Simulation summary

Compound, Space group, System, Functional, Result
monoclinic HfO2, P21/c, "W on Hf's site, charge +1, spin 1/2, about C1 symmetry, nucleus: O with 1 W at 1.91 Å and 2 Hf at 2.15 to 2.19 Å, 1.91 Å from the atom with the most spin", HSE06 hybrid DFT, "¹⁷O isotropic hyperfine coupling constant 3.65 MHz; axial component of the ¹⁷O hyperfine tensor, (A∥ − A_iso)/2 -6.07 MHz; ¹⁷O quadrupolar coupling constant CQ 2.67 MHz; η_EFG 0.83; Voronoi spin population of the atom 0.030 electrons; integrated s spin density inside the atomic PAW sphere -0.001 electrons"
α-quartz SiO2, P3221, "C on O's site next to Sn on Si's site, charge -1, spin 1/2, about C1 symmetry, nucleus: O with 2 Si at 1.60 to 1.61 Å, 3.22 Å from the atom with the most spin", DD-PBE0 on HSE06 geometries, "¹⁷O isotropic hyperfine coupling constant -4.51 MHz; axial component of the ¹⁷O hyperfine tensor, (A∥ − A_iso)/2 -0.98 MHz; ¹⁷O quadrupolar coupling constant CQ -5.52 MHz; Voronoi spin population of the atom 0.010 electrons"